First-principles data

According to r2SCAN+rVV10, the reaction Al-O + NH3 → Al-NH2 + H-O of one molecule with one Al-O bond in amorphous Al$_2$SiO$_5$ network (at one 1.8 Å bond picked as typical, with the attacked Al bonded to 4 O, and the leaving O to 3 Al at angles of 123° and 127° to the bond) (remark: this method missed its lab check on reaction energies; a learned potential made the glass; other bonds change too; the search is unsure in glasses with a metal; the attacked bond doesn't fully break) has a ΔG$_{rxn}$ (25 °C, each gas at 1 bar) of 2.94 eV, a ΔG$_{rxn}$ (400 °C, each gas at 1 bar) of 3.64 eV and a ΔG$_{rxn}$ (900 °C, each gas at 1 bar) of 4.54 eV. According to HISS, interstitial O near the interface of SiO2 on the polar faces of 4H-SiC (7.2 Å into the 4H-SiC from interface 1, the Si face, (0001), of 4H-SiC against SiO2, bonded to 1 C + 2 Si at charge +2, bonded to 4 Si at charge -2, Fermi level at the VBM of 4H-SiC, against O2 molecules) (remark: one site in one model; its depth differs with its charge; not checked against measurements) has an E$_f$ (q = +1) of 0.26 eV. At the LDA level, an antiparallel bilayer of GaSe-type AlSe on PtSe2 sliding from AbC AccA to AbC BaaB stacking (sites lettered from the bottom, anions in capitals, strained to a common lattice) (remark: not checked against measurements) shows a lattice parameter a of 3.687 Å, a change in the electrostatic potential offset (upper vacuum plateau minus lower) of -116.8 mV, a 2D ferroelectric polarization (half the magnitude of the out-of-plane dipole change per area on switching) of 0.517 pC/m, an interlayer sliding barrier for sliding away from AbC BaaB stacking of 19.35 meV per unit cell, a sliding barrier per area (out of AbC BaaB stacking) of 1.643 meV/Å² and a sliding barrier per unit cell out of AbC AccA stacking of 18.91 meV per unit cell. At the PBE0-D3(BJ)//ωB97X-D3(BJ) level, the gas-phase dissociative electron attachment e⁻ + TiCl3(dmp) → TiCl2(dmp) + Cl⁻ (dmp: 3-dimethylaminopropyl) (remark: not checked against measurements) shows a 0 K thermochemical threshold energy of 0.04 eV. According to r2SCAN+rVV10, the band of the O-H stretch of hydrogen-bonded OH bonded to two Hf (the 3rd highest in wavenumber of 3 such; one mode per cell) at the reacting site after the step O-H* + TiCl4 → O-TiCl3* + HCl on hydroxylated ($\bar{1}$11) surface of monoclinic HfO$_2$ with 2.3 terminal OH/nm² and 2.3 bridging OH/nm² (1.3 nm² cell) (remark: such values missed their lab check in r2SCAN+rVV10; the product may have lower forms) has a harmonic frequency of 3071 cm⁻¹ and a harmonic vibrational frequency upon H-to-D isotopic substitution of 2240 cm⁻¹. At the LAK on r2SCAN geometries level, an H atom (neighbours Ga at 1.55 Å (which has 3 O), Ga at 2.16 Å (5 O); nearest O at 2.58 and 2.63 Å) at an O vacancy holding one H (charge +1; as H on metal; the missing O was bonded to 1 In and 3 Ga; nearest metals Ga at 1.9 Å, Ga at 2.1 Å, Ga at 2.5 Å, In at 2.5 Å and Ga at 3.2 Å) in amorphous In-Ga-Zn oxide (In:Ga:Zn = 1:4:1) (remark: such values missed their lab check, which had only other elements; a learned potential made the glass) shows a ²H C_Q of 0.091 MHz and an electric field gradient asymmetry parameter of 0.07. According to binary-encounter-Bethe (BEB) theory on G0W0 levels//ωB97X-D3(BJ), gaseous MgBr(NH2) (name: amidobromomagnesium) (remark: not checked against measurements) has a total electron impact ionisation cross-section at 10 eV of 0.102 Å², a total electron impact ionisation cross-section at 12 eV of 0.867 Å², a total electron impact ionisation cross-section at 15 eV of 2.65 Å², a total electron impact ionisation cross-section at 20 eV of 5.19 Å², a total electron impact ionisation cross-section at 30 eV of 8.14 Å² and a total electron impact ionisation cross-section at 50 eV of 10.0 Å². At the harmonic transition-state theory on rev-vdW-DF2 level, the elementary step SiH$_2$I$_2$(ads) → SiHI$_2$(ads) + H(ads) on CsCl-structured RuSi(110) terminated by both Ru and Si, at CO precoverage of 6.2 nm⁻² (0.97 nm² cell) (remark: this method missed its lab check on clean surfaces' barriers) shows a log10 of the reverse rate constant in s⁻¹ at 300 °C, per site at unit coverages of 4.0 and a log₁₀ of the reaction probability per gas-surface collision at 300 °C, without blocking by the layer of -0.3. At the ωB97M-V/SMD//B3LYP-D4 level, Ge–N bond cleavage in GeF$_3$-NH$_2$ (a cluster model of the oxidized germanium nitride surface) by F⁻ in aqueous solution (3 further explicit waters, etchant at 1 mol/L, associative path) (remark: this method missed its lab check) shows a Gibbs energy change from the isolated reactants to the fourth transition state (germanium–fluorine bond formation) at 25 °C of -32.3 kJ/mol, a free energy of the adduct INT4 relative to the isolated reactants at 25 °C of -106.2 kJ/mol, a relative free energy ΔG of the Ge–N bond-breaking transition state TS5 at 25 °C (separated reactants taken as zero) of -34.0 kJ/mol and a ΔG of the product complex vs. separated reactants (25 °C) of -93.3 kJ/mol. According to HSE06 (relaxed in HSE06), oxygen interstitial (O_i) in a-In-Ga-Zn-O with In:Ga:Zn = 2:1:3 (at a site where it rests at charge 0 as a peroxide ion, with O bonded to Zn at 1.95 Å, Zn at 2.13 Å, In at 2.24 Å, and O bonded to Zn at 2.02 Å, Ga at 2.16 Å, Zn at 2.47 Å, Fermi level at the conduction band minimum, against ½O2) (remark: a learned potential made the glass; not checked against measurements, and a related check on crystals missed; one site in one model) has an E$_f$ (q = -2) of -0.89 eV. At the rev-vdW-DF2 on r2SCAN+rVV10 geometries level, the reaction Se-Se + HCl → Se-Cl + H-Se of one molecule with one Se-Se bond in amorphous As$_2$Se$_3$ network (at one 2.33 Å bond picked as typical, with the attacked Se bonded to 1 Se and 1 As, and the leaving Se to 1 Se and 1 As at an angle of 108° to the bond) (remark: not checked against measurements; a learned potential made the glass) shows a ΔE(free molecule + empty glass → pre-reaction complex) of -0.32 eV. At the ωB97X-D3(BJ) level, the transition state of the gas-phase protolysis SiH(CH3)2(OH) + H2O → SiH(CH3)(OH)2 + CH4 (singlet path) shows a r_H–C (forming bond) of 1.38 Å and a Mayer bond order between the bond-forming H and C atoms of 0.42. According to PBEsol (partly with r2SCAN force constants) + T-matrix and Boltzmann transport, interstitial As (As$_\text{i}$) in IGZO (No. 160) (ordered model, charge +3, no free-carrier scattering, 1e20 defects/cm³, averaged over directions) (remark: the same calculation in r2SCAN missed its lab check on dopants that give free carriers; the defect's scattering is probably a little low; the real, disordered material conducts heat much less well; rough, as an atom is too loosely held to be harmonic) has a thermal conductivity (lattice part, 200 K) of 16.6 W/(m·K), a thermal conductivity (lattice part, 400 K) of 9.52 W/(m·K) and a thermal conductivity (lattice part, 600 K) of 6.88 W/(m·K). According to r²SCAN, F-43m BP with [C_B] = 2.7×10²¹ cm⁻³ (6.25% of B sites) (periodic array of neutral dopants, at the undoped r2SCAN lattice, no spin-orbit coupling) (remark: not checked against measurements) has a number of free electrons per dopant atom of 1. At the r2SCAN+rVV10 level, a Si dangling bond back-bonded to three Si atoms near the Al$_2$O$_3$/Si(001) interface (0.9 Å into the Si from interface 1, the upper (001) face of Si against Al2O3, total charge 0, reaction: Si-H + NH3 → Si-NH2 + H2) (remark: one path at one site in one model; an end point may not be fully relaxed; more than one step, with one saddle converged; the path dips below its start; not checked against measurements) shows a forward reaction barrier of 0.93 eV. According to rev-vdW-DF2, the reaction Ru(dmbd)(CO)$_3$* → Ru(CO)$_3$* + dmbd* on Ru(10$\bar{1}$5) precovered with 5.9 CO per nm² (1.69 nm² cell, dmbd: 2,3-dimethylbutadiene) (remark: this method missed its lab check on clean surfaces' barriers; no saddle was found on the path) has an activation energy along the proposed path, from the adsorbed reactant of 1.11 eV. According to r2SCAN with semicore states, a Ga atom (bonded to 5 O at 1.84 to 2.34 Å) in a-In–Ga–Zn–O with cation ratio In:Ga:Zn = 2:3:1 (defect-free, quenched sample 3) (remark: such values missed their lab check; a learned potential made the glass) has a ⁷¹Ga quadrupolar coupling constant C_Q of -6.9 MHz. At the DD-r2SCAN level, In on Zn's site next to a vacancy of O in wurtzite ZnO (P63mc) (in its lowest form at each charge) (remark: the pair may not be bound; not checked against measurements) shows a relaxation volume for q = +3, E$_F$ at the VBM of 25.1 Å^3, a relaxation volume (charge state +3, electron reservoir at the CBM) of 32.5 Å^3, a slope of defect formation energy vs. (001) biaxial tensile strain, charge state +3, Fermi level at VBM of -353 meV/% and a strain coefficient of the formation energy for uniaxial stress along [100], tension positive, charge state q = +3, E$_F$ = VBM of -97 meV/%. At the HISS level, an O vacancy with added H near the interface of monoclinic HfO2(001) on amorphous SiO2 (5.9 Å into the monoclinic HfO2 from interface 1) (remark: one site in one model; not checked against measurements) shows a passivation reaction energy (negative if exothermic) exchanging atoms with H2 molecules (Fermi level at mid-gap of monoclinic HfO2) of -0.72 eV. According to RPBE on rescaled r2SCAN geometries, a suspended (10$\bar{1}$0)-oriented film, 1.62 nm in thickness, of niobium disilicide (No. 180) (23 atomic layers, both faces Si-terminated and cut 0.66 Å above the next Si layer, 300 K, current along [1-210]) (remark: not checked against measurements) has a ballistic conductance normalised to width of 4.88 G₀/nm, a ballistic conductance per unit area of 0.232 ×10¹⁵ S/m², an area-normalized ballistic conductance relative to bulk of 0.655 and a relative conductivity σ/σ$_{bulk}$ (constant-τ approximation, same τ for both) of 0.389. According to rev-vdW-DF2, the reaction Ni(Cp)* → Ni(cyclo[CCHCHCHCH])* + H* on Si-terminated NiSi2(111) precovered with 15.6 Ni per nm² (1.15 nm² cell) (remark: this method missed its lab check on clean surfaces' barriers; it binds differently on the clean surface) has a transition-state energy relative to that on the clean surface, both referenced to the gas phase of -0.86 eV. According to rev-vdW-DF2//r2SCAN+rVV10, the etch step (*Ge)2(*SiH)Ge• + Cl2(g) → (*Ge)2(*SiH)GeCl + Cl(g) (the dangling bond taking Cl from Cl2) on H-terminated Si$_{0.5}$Ge$_{0.5}$(100)-(2×1) with one H per dimer atom (1.22 nm² cell) (remark: not checked against measurements; one random arrangement of the alloy; other bonds change too; without the halogen atom's spin-orbit coupling) has a reaction energy from separated reactants to separated products of -0.96 eV and a ΔE (separated reactants → adsorbed products) of -2.75 eV. At the HSE06 level, nitrogen vacancy near the Al$_2$O$_3$/Al$_{0.25}$Ga$_{0.75}$N(0001) interface (3.5 Å into the Al0.25Ga0.75N from interface 2, the N face, (000-1), of Al0.25Ga0.75N against Al2O3, at a site bonded to 4 Ga) (remark: one site in one model; a metastable level; this method missed its lab check; includes rebonding) shows a vertical trap level above E$_V$ of Al$_{0.25}$Ga$_{0.75}$N, charge state +2 → +1 of 1.96 eV, a relaxation energy after the vertical transition from charge +2 to +1 of 1.05 eV, a vertical trap level above E$_V$ of Al$_{0.25}$Ga$_{0.75}$N, charge state +1 → +2 of -0.12 eV, a relaxation energy after the vertical transition from charge +1 to +2 of 1.02 eV and a configuration-coordinate difference ΔQ between the +2 and +1 charge states of 4.4 amu^½ Å. At the HSE06 level, Ge on Si's site next to interstitial Li in alpha-quartz SiO2 (P3221) (in its lowest form at each charge) (remark: not checked against measurements) shows a minimum eigenvalue of the elastic dipole tensor P(q = +1), electron chemical potential at the VBM (positive for a defect that expands the host) of -0.7 eV, a middle eigenvalue of the elastic dipole tensor, charge state +1, E$_F$ at the valence band maximum (positive for lattice expansion) of 0.9 eV and a largest elastic dipole eigenvalue at charge +1, Fermi energy at the valence-band maximum (positive if the lattice expands) of 2.9 eV. According to CCSD(T)//ωB97X-D3(BJ), the gas-phase dissociative ionization e⁻ + SnCl2(OMe2) → SnCl2 + Me2O⁺ + 2 e⁻ (remark: not checked against measurements) has a 0 K thermochemical threshold energy of 10.70 eV. At the DD-PBE0 on HSE06 geometries level, a Ca dopant on a Ga site (Ca$_\text{Ga}$) in monoclinic gallia (charge +1, spin 1, on the Ga site with 6 O at a mean 2.00 Å, about C1 symmetry, nucleus: Ga with 4 O at 1.81 to 1.88 Å, 3.59 Å from the atom with the most spin) (remark: the isotropic part lacks core polarization) shows a Fermi contact term for ⁶⁹Ga of -30.3 MHz and a Ga-69 dipolar hyperfine constant A$_{dip}$ (A∥ = A$_{iso}$ + 2A_dip) of -0.41 MHz. At the DD-RSH-CAM level, W on Mg's site in MgAl2O4 spinel (Fd-3m) (remark: spin-orbit coupling matters here, and is left out; less sure for a partly filled d or f shell; the host's gap may be too wide) shows a trap level E$_t$ − E$_v$ (+/0) of 6.76 eV, a trap depth E$_c$ − E$_t$ (+/0) of 2.48 eV, a trap level E$_t$ − E$_v$ (0/2−) of 7.93 eV and a trap depth E$_c$ − E$_t$ (0/2−) of 1.31 eV. According to r2SCAN on HSE06 geometries, the complex formed by a B dopant on an Al site and a S dopant on a N site (B$_\text{Al}$–S$_\text{N}$) in aluminium nitride (charge 0, spin 1/2, about Cs symmetry, nucleus: B with 3 N at 1.60 to 1.61 Å, part of the defect and with the most spin) (remark: this charge is never the stable one) has a ¹¹B quadrupolar coupling constant C$_Q$ of -0.01 MHz and a N↑ − N↓ in the atom's Voronoi cell of 0.477 electrons. At the rev-vdW-DF2 level, the reaction AlCpI* → AlI* + (Cp)* on Al/Cu-terminated η2-CuAl(001) (axes b < c < a) (remark: this method puts whole depositions too far uphill; an adsorbate has partly split) shows a ΔE of reaction with adsorbates at infinite separation of -0.32 eV. At the r²SCAN level, an O atom (bonded to 3 In and 1 Ga; 3.13 Å from the defect) at an O vacancy (charge +2; the missing O was bonded to 2 In and 1 Ga; nearest metals Ga at 2.0 Å, In at 2.2 Å, In at 2.5 Å, Ga at 3.3 Å and Zn at 3.6 Å) in a-In–Ga–Zn–O with cation ratio In:Ga:Zn = 2:1:2 (remark: such values missed their lab check; a learned potential made the glass; includes a lasting rearrangement of the glass) shows a ¹⁷O quadrupolar coupling constant C_Q of 2.54 MHz and an electric field gradient asymmetry parameter of 0.64. According to TASK on r2SCAN geometries, BP (F-43m) at a substitutional C doping level of 6.7×10²⁰ cm⁻³ (B-site dopant fraction x = 1.56%) (periodic array of neutral dopants, at the undoped r2SCAN lattice, no spin-orbit coupling) (remark: not checked against measurements) has an unfolded spectral weight at the Fermi level of 62 %, a relative C weight in the band's Fermi-surface states of 7.1 % and a percentage contribution of the replaced atom to the undoped band at the Fermi level of 0.6 %. At the HSE06+D3(BJ) level, the H interstitial near the amorphous HfO$_2$/monolayer WSe$_2$ interface (5.6 Å into the amorphous HfO2 from interface 2, bonded to 1 O at charge +1, bonded to 3 Hf at charge -1) (remark: one site in one model; this method missed its lab check) shows an isotropic 1H hyperfine splitting constant of the atom bearing the most spin density, in the 0 charge state of 1329.3 MHz.